crystal  space group  case  method  result
Mo2Se  P-3m1  on the lattice of Bi2Se  HSE06  theoretical energy gap 0.00 eV
rhombohedral In₂BiS  R3̄m, rhombohedral  -  HSEsol  theoretical energy gap 0.00 eV
orthorhombic silicon diselenide  Ibam, orthorhombic  uniaxial strain ε = +0.75% along [100]  HSE06+D3  longest Si bond length in the first coordination shell 2.275 Å
rhombohedral Y₂AsPO₆  R3m, rhombohedral  -  r2SCAN  CBM effective mass 1.05 m0